Computed values

Calculations on BiAl2Pd9 (space group P4/mmm) with vdW-DF3-opt1 yield a DOS within ~0.4 eV of EF of 0.574 states/eV per atom.
With HSE06 hybrid DFT, we obtain for a neutral Au-on-P antisite in Ba6PtAu2P (space group R3) (40-atom cell) a DOS within ~0.4 eV of EF of 0.593 states/eV per atom.
Calculations on Te substituting for Bi (site 3 of 3) in Y4SbBi3 (space group P2/c) (16.7% Te) with MS2 yield a DOS within ~0.4 eV of EF of 0.216 states/eV per atom.
Calculations on gold at the copper position (Au_{Cu}) in CuIrBa2 (space group R3m) (1 in every 7 substituted) with DFT (PBEsol) yield a DOS within ~0.4 eV of EF of 0.678 states/eV per atom.